First-principles data

tetragonal strontium lanthanum tin oxide Sr2La4Sn3O2 (I4/mmm) by r2SCAN meta-GGA -> states at Fermi level with spin-orbit coupling 0.22 per eV per atom
K3HgO (P21/m) by r2SCAN+rVV10 -> states at Fermi level with spin-orbit coupling 0.14 per eV per atom
tetragonal Cr-Mn-Pt compound CrMn3Pt12 (P4/mmm) by r2SCAN meta-GGA -> states at Fermi level with spin-orbit coupling 0.83 per eV per atom, cohesive energy with spin-orbit coupling 5.13 eV/atom
monoclinic Mn-Pd-Pt compound MnPd3Pt4 (C2/m) by r2SCAN meta-GGA -> states at Fermi level with spin-orbit coupling 1.29 per eV per atom